{"formula": "O vacancy with 2 N in place of 2 O beside it near the interface of Al2SiO5 on GaN(0001)", "case": "depth 0.8 Å in a-Al₂SiO₅ from interface 1 with the Ga face (0001) of GaN", "xc": "r²SCAN", "remark": "one site in one model; shallow levels aren't counted; involves a charge at which two N have bonded as N2 or its anion; the defect moves or rebonds away from this site; includes a wider rearrangement of the stack; its depth differs with its charge", "equilibrium charge state with EF = E_VBM of GaN [e]": 4, "q (EF at GaN CBM) [e]": -2}